## isolated neutral Mn–Re atom pair, lowest potential curve found, separated-atom asymptote set to zero
scalar-relativistic r2SCAN results
remark: not checked against measurements
interatomic potential at 0.3 Å: 10309.0 eV
interatomic potential at 0.35 Å: 6846.0 eV
interatomic potential at 0.4 Å: 4638.6 eV
interatomic potential at 0.45 Å: 3230.0 eV
interatomic potential at 0.5 Å: 2312.7 eV
interatomic potential at 0.6 Å: 1250.4 eV

## one Cd atom on a perfect InSe monolayer without a substrate
rev-vdW-DF2 on r2SCAN+rVV10 geometries results
remark: not checked against measurements
energy barrier for passing through the monolayer from the landing site: 1.70 eV

## rock salt magnesium monoxide, N–vacancy defect pair (N(O)–V(Mg)), most stable configuration of each charge state
HSE06 hybrid DFT results
remark: the supercell may bias an open shell's anisotropy; not checked against measurements
E_f(strained) − E_f(unstrained) for q = -1 at E_F = E_VBM, hydrostatic ΔV/V_0 = -1.5%: 77 meV
E_f(strained) − E_f(unstrained) for q = -1 at E_F = E_VBM, hydrostatic ΔV/V_0 = +1.5%: -82 meV
formation energy shift for q = -1 at E_F = E_V under -2% in-plane biaxial strain on (001), energetically preferred orientation: 21 meV
formation energy shift for q = -1 at E_F = E_V under +2% in-plane biaxial strain on (001), energetically preferred orientation: -268 meV
E_form(ε = -1%) − E_form(ε = 0), uniaxial σ ∥ [110], q = -1, E_F = E_V, lowest-energy orientation: -22 meV
E_form(ε = +1%) − E_form(ε = 0), uniaxial σ ∥ [110], q = -1, E_F = E_V, lowest-energy orientation: -137 meV

## gas-phase dissociation GeCl2(py)⁺ → GeCl(py) + Cl⁺, py: pyridine
ωB97M-V//ωB97X-D3(BJ) results
remark: not checked against measurements
fragmentation energy at 0 K: 9.02 eV

## amorphous SiO₂ surface bearing 4.1 OH groups per nm², dicobalt hexacarbonyl tert-butylacetylene adsorbed, cell footprint 1.45 nm²
transition-state theory on r2SCAN+rVV10 results
remark: not checked against measurements; one patch of a glass that a learned potential made; the slab has a lower form
Arrhenius desorption activation energy of the intact molecule at 250 °C: 0.99 eV
log10 of the attempt frequency for molecular desorption in s⁻¹ at 250 °C: 19.5
log10 of the first-order rate constant for molecular desorption in s⁻¹ at 150 °C: 7.7
log10 of the first-order rate constant for molecular desorption in s⁻¹ at 250 °C: 9.9
log10 of the first-order rate constant for molecular desorption in s⁻¹ at 350 °C: 11.5
log10 of the first-order rate constant for molecular desorption in s⁻¹ at 450 °C: 12.5

## gaseous GaHI, name: hydridoiodogallium
ωB97X-D3(BJ) results
Ga–H distance: 1.595 angstrom
Ga–I distance: 2.486 angstrom
H-Ga-I bond angle: 117 °

## clean Si(001)-(2×1) surface, reaction SbH3(g) → SbH2* + H* (dissociative adsorption) at the two atoms of one dimer (bare Ge and bare Ge), cell cross-section 2.36 nm² parallel to the surface
r2SCAN+rVV10 results
Sb-Ge bond length of the newly formed bond in the product: 2.64 angstrom
H-Ge bond length of the newly formed bond in the product: 1.54 angstrom

## hafnium(IV) oxide [Pca2₁], P atom occupying an O lattice site, 4a site, nearest neighbours 3 Hf + 1 O, d_avg = 2.21 Å
HSE06 hybrid DFT results
remark: an unsure finite-size correction; the host's gap may be too narrow; not checked against measurements
transition level (7+/3+) above E_v: 2.57 eV
transition level (7+/3+) below E_c: 3.50 eV

## O dangling bond (backed by two Hf) near the interface of amorphous HfO₂ on monolayer WSe₂, 1.5 Å into the amorphous HfO2 from interface 1, total charge 0, reaction: O-H + H′2 → O-H′ + HH′
r2SCAN+rVV10 results
remark: one path at one site in one model; only H's modes are counted; not checked against measurements
ΔE_ZPE‡ (forward, H): -0.137 eV
zero-point energy correction to the forward activation energy, with deuterium: -0.097 eV
change in reverse barrier height due to zero-point energy, H case: -0.115 eV
ΔE_ZPE,rev (D): -0.081 eV
zero-point energy of the products minus that of the reactants, with hydrogen: -0.023 eV
ΔE_ZPE (reaction, D): -0.016 eV

## 4H-SiC [P63mc], Ga on Si's site, 4H polytype, charge 0, spin 1/2, on the hexagonal site of Si, about C1 symmetry, nucleus: C with 4 Si at 1.89 to 1.91 Å, 2.98 Å from the atom with the most spin
DD-PBE0 on HSE06 geometries results
¹³C isotropic hyperfine parameter a_iso: 5.83 MHz
axial component b of the carbon-13 hyperfine tensor (A∥ = a + 2b): 8.18 MHz
site spin magnetisation (Voronoi-cell integration): 0.073 electrons

## H at the coincidence-site interface formed by Ru(0001) and WC-structure TaN(0001) with N termination, Γ = 1/1.01 atoms/nm², 16:13 interface supercell, twisted by 13.9°, TaN lattice strained 2.2% and 2.2%
r2SCAN meta-GGA results
remark: this method missed its lab check; an idealized interface, with no sites tried inside the TaN; the fracture surfaces are metastable
free-surface minus interface segregation energy per solute atom (Rice-Wang, negative = embrittling), with the solute on the Ru fracture surface: -0.99 eV
change in the Griffith work of interfacial separation due to the solute (solute on the Ru fracture surface): -0.16 J/m2

## gas-phase reaction Al(CH₃)₃ + N₂H₄ → Al(NH₂NH)(CH₃)₂ + CH₄
CCSD(T)//ωB97X-D3(BJ) results
ΔH_rxn at 298 K: -105.8 kJ mol⁻¹

## gaseous RhCl(PF3), name: chloro(trifluorophosphine)rhodium
ωB97X-D3(BJ) results
remark: a ground state's spin is unsure
zero-point vibrational energy (ZPVE): 0.317 eV
lowest harmonic vibrational frequency: 49 cm⁻¹
largest harmonic wavenumber: 921 cm⁻¹

## Ir [Fm-3m], P trapped at a vacancy, P next to 12 Ir
r2SCAN meta-GGA results
P vibrational energy ħω (lowest of three modes, frozen host lattice): 17 meV
ħω_2 of P in the frozen host (ω_1 ≤ ω_2 ≤ ω_3): 17 meV
highest P vibrational frequency ħω in the rigid-lattice approximation: 24 meV

## isolated neutral C–Ca atom pair, lowest electronic state identified
scalar-relativistic r2SCAN results
highest occupied one-electron energy level at an internuclear separation of 0.1 Å: -3.53 eV
highest occupied one-electron energy level at an internuclear separation of 0.125 Å: -2.56 eV
highest occupied one-electron energy level at an internuclear separation of 0.15 Å: -3.39 eV
highest occupied one-electron energy level at an internuclear separation of 0.2 Å: -4.08 eV
highest occupied one-electron energy level at an internuclear separation of 0.25 Å: -4.12 eV
highest occupied one-electron energy level at an internuclear separation of 0.3 Å: -4.12 eV

## cobalt disilicide [Fm3̄m], CaF2 prototype, tensile axis ∥ [221], all other σ_ij = 0
r2SCAN meta-GGA results
volumetric strain at a tensile strain of 1%: 0.4 %
volumetric strain at a tensile strain of 2.5%: 1.1 %
volumetric strain at a tensile strain of 5%: 2.2 %
volumetric strain at a tensile strain of 7.5%: 3.1 %
volumetric strain at a tensile strain of 8.8%: 3.4 %
volumetric strain at a tensile strain of 10%: 3.7 %